Simulation summary

Compound & System & Method & Remark & Net Ru growth per cycle (100 °C) [atoms/nm²] & Net Ru growth per cycle (200 °C) [atoms/nm²] & Net Ru growth per cycle (300 °C) [atoms/nm²] & Net Ru growth per cycle (400 °C) [atoms/nm²] \\
\hline
thermal atomic layer deposition of Ru on Ru(0001) using RuH$_2$(PF$_3$)$_4$, HI and H$_2$, pulsed in that order & doses: 10 Pa for 2 s then 100 Pa for 10 s then 100 Pa for 10 s, with 5 s purges & a mean-field microkinetic model on rev-vdW-DF2 (worse than guessing on published processes) & this model missed its lab check; unlimited, CVD-like growth from an endless supply of gas & 0.27 & 0.28 & 0.42 & 0.63 \\